DFT results

1. bulk solid Fe₃(CO)₉Te₂, molecular solid, space group: P-1, formula units per primitive cell: 2: rev-vdW-DF2 (remark: this method missed its lab check on differences between like compounds) Δ_subE_ZPE -2.7 kJ mol⁻¹
2. sublimation 2 Ho(O2CtBu)3(s) → Ho2C30H54O12(g), chain structure, space group P63/m, an ordered model of a disordered crystal: rev-vdW-DF2 (remark: this method missed its lab check on differences between like compounds; the volume may be wrong, to judge by measurements) Δ_subE_ZPE -5.7 kJ mol⁻¹